DFT results

crystal & symmetry & system & functional & remark & result \\
\hline
Sn5TeSe5 & P-1 & As substituting for Se (site 1 of 3), 1 in 15 & optPBE-vdW & doubtful: the cells may differ in a second way, such as a distortion that only some of them made, so their differences needn't come from the stated change & density of states within about 0.4 eV of the Fermi level 0.344 states/eV per atom \\
CuAg5Mg2 & Pbam & neutral point defect Mg_i, cell size N_atoms = 32 & r2SCAN meta-GGA & - & density of states within about 0.4 eV of the Fermi level 0.261 states/eV per atom \\
MoN & P63/mmc & point defect Na_Mo (site 1 of 2), 6.25% Na doping & r2SCAN meta-GGA & - & density of states within about 0.4 eV of the Fermi level 0.356 states/eV per atom \\
Al2CuIr & Cmme & - & r2SCAN meta-GGA & - & density of states within about 0.4 eV of the Fermi level 0.079 states/eV per atom \\
NiTiHf2 & P4/mmm & point defect Nb_Hf, 1 out of 16 & r2SCAN meta-GGA & - & density of states within about 0.4 eV of the Fermi level 0.980 states/eV per atom \\
Pd4Sr2P3Sb & P-4m2 & point defect Pb_Sb, 1 out of 4 & WC & - & density of states within about 0.4 eV of the Fermi level 0.502 states/eV per atom \\
Rh2PtCdO6 & Cmmm & - & r2SCAN+D3(BJ)-ATM & - & density of states within about 0.4 eV of the Fermi level 0.605 states/eV per atom \\
TaHf2Se4Te2 & P3m1 & point defect As_Te (next to 3 Hf), 1 out of 8 & optB88-vdW & - & density of states within about 0.4 eV of the Fermi level 0.361 states/eV per atom \\
Al2GaCr & I4/mmm & - & DFT-LDA & - & density of states within about 0.4 eV of the Fermi level 0.373 states/eV per atom; largest spin moment on one atom 2.200 μB \\
Ag2PdMg4 & R-3m & point defect Hg_Ag, 1 out of 8 & r2SCAN+SOC & - & density of states within about 0.4 eV of the Fermi level 0.302 states/eV per atom \\
InYb3C & Pm-3m & - & BEEF-vdW & - & density of states within about 0.4 eV of the Fermi level 1.310 states/eV per atom \\
Ti10Si7 & P-31m & point defect Ga_Si (12-fold site), 1 out of 14 & DFT-LDA & - & density of states within about 0.4 eV of the Fermi level 0.777 states/eV per atom \\